compound & case & functional & r(B–F) [Å] & B–OH bond length [Å] & B–Ow bond distance [Å] \\
\hline
aqueous [BF2(OH)(H2O)] & tetrahedral, singlet & B3LYP-D4/C-PCM with no outer waters & 1.396 & 1.402 & 1.621 \\